formula	space group	case	method	remark	result
Al,Gd-codoped m-ZrO2 (P21/c), 6.25% Al and 6.25% Gd per cation site, compensating V_O on 3.12% of O sites	-	stress-free, Zr28Al2Gd2O62 SQS supercell, one configuration	LDA	-	mean static dielectric constant at fixed strain 19.2; lowest principal static κ at fixed strain 16.7; intermediate principal clamped static permittivity ε^S 19.9; maximum principal static dielectric constant, strain-clamped 20.9
Al2O3(0001) (α phase, clean surface)	-	surface O atom (bonded to H and 3 Al; 0.1 Å below the adsorbate-free surface's top heavy atom) beside reacted HI (split into I (on Al) and H (on O)), surface coverage 0.73 nm⁻²	r2SCAN ΔSCF on r2SCAN+rVV10 geometries	its lab check passed, but had no case like this; other products may be lower	O 1s binding energy (referenced to the vacuum level of the adsorbate-free surface, calibrated to one measured line) 537.90 eV; O 1s core-level shift with respect to the substrate line 2.56 eV; O 1s XPS shift due to initial-state effects, measured from the substrate's own peak 1.90 eV; screening component of the substrate-referenced oxygen 1s binding-energy shift 0.66 eV
interstitial H near the interface of amorphous Al2O3 on amorphous In3GaZn2O8	-	0.2 Å into the amorphous Al2O3 from interface 2, bonded to 1 O at charge +1, bonded to 1 Ga at charge -1, Fermi level at the VBM of amorphous In3GaZn2O8, against H2 molecules	r²SCAN	one site in one model; its depth differs with its charge; not checked against measurements	defect formation energy E_f for q = +1 -2.20 eV
reaction Cu(dmap)* + O* → Cu(CH3N(CH3)CH2C(CH3)O)* + OH* on Cu(111)	-	dmap: 1-dimethylamino-2-propoxide	r2SCAN+rVV10//rev-vdW-DF2	the same calculation in rev-vdW-DF2 missed its lab check	activation barrier with respect to the separately adsorbed reactants 1.22 eV
isolated neutral La–Tl diatomic system	-	lowest state found, referenced to the free atoms	scalar-relativistic CCSD(T)	not checked against measurements; lacks spin-orbit coupling, which matters here	interatomic potential at 1.2 Å 159.1 eV; interatomic potential at 1.3 Å 107.2 eV; interatomic potential at 1.4 Å 73.55 eV; interatomic potential at 1.5 Å 51.03 eV; interatomic potential at 1.6 Å 35.57 eV; interatomic potential at 1.8 Å 17.15 eV
hydrogen interstitial defect in a-In-Zn-O, In/Zn = 5/1	-	Δμ = 0 relative to ½H2, EF = CBM, sample 2 with 174 atoms	HISS	a learned potential made the glass; the activation energy is too high, to judge by measurements	sum of the lowest formation energy and the long-range migration barrier, charge +1 -0.09 eV
amorphous Al2O3 on amorphous SiO2	-	O atom (bonded to 3 Al at 1.76 to 1.92 Å; 2.5 Å from the defect's centre; 3.7 Å into the amorphous Al2O3 from the interface) at interstitial H (charge -1; 5.4 Å into the amorphous Al2O3 from the interface) in a stack	HSE06 ΔSCF	atoms' shifts narrowly missed their lab check; one small model of the interface; includes a wider rearrangement of the stack; atoms move off their sites	ΔEB(O 1s) referenced to the average line position inside the a-Al2O3 layer without the defect -0.85 eV
Ir(111), with a quarter layer of O in fcc hollows (2×2), after adsorbing 15.7 Cl per nm²	-	simulation cell with a 1.02 nm² cross-section parallel to the surface	r2SCAN+rVV10	a rebuilt layer, which a real surface needn't reach; from a provisional projection	mean ICOHP of the intact back bonds to Ir, O before the modification (lifted surface Ir bonded to 4 Cl of the added atoms) -2.79 eV; mean ICOHP of the intact back bonds to Ir, O after the modification (lifted surface Ir bonded to 4 Cl of the added atoms) -2.48 eV
Al(CH3CH(CH2)CH3)2(acac)/Al3Sc(111) (Al/Sc-terminated)	-	acac: acetylacetonate	detailed balance with unit sticking on rev-vdW-DF2	this method missed its lab check on binding energies	log10 of the rate constant for desorption in s⁻¹ at 200 °C 3.5; log10 of the rate constant for desorption in s⁻¹ at 300 °C 6.5; log10 of the rate constant for desorption in s⁻¹ at 400 °C 8.6
reaction H2* + Cl* → HCl* + H* on Al-terminated θ-CuAl2(001) precovered with 9.6 Cl per nm²	-	1.46 nm² of surface per periodic cell	rev-vdW-DF2	this method missed its lab check on clean surfaces' barriers; the layer has a lower arrangement that the search missed; the barrier may be too high, as the path starts above the reactants' lowest state; the surface itself rearranges; may include a further rebuilding of the surface	ΔETS relative to the clean surface (gas-phase reference for both) 0.48 eV
alpha-SnO	P4/nmm	Br on O's site	r2SCAN+rVV10	-	QTAIM charge of the Br atom with the defect in the +1 charge state -0.56 e
intermediate of the gas-phase ligand exchange Rh(acac)(cod) + BH3 → RhH(cod) + BH2OC(CH3)(CHC(CH3)(O))	-	singlet, with both the old and the new bonds; acac: acetylacetonate, cod: 1,5-cyclooctadiene	ωB97X-D3(BJ)	-	ΔS(298 K, 1 bar) relative to separated reactants -144.7 J/(mol K); Rh···B separation in the additional bonding contact between the reactants 2.27 Å; MBO of the extra Rh–B bond between the two reactants 0.20; Rh···H separation in the additional bonding contact between the reactants 1.90 Å; MBO of the extra Rh–H bond between the two reactants 0.20; Hirshfeld charge of the first reactant fragment 0.26 e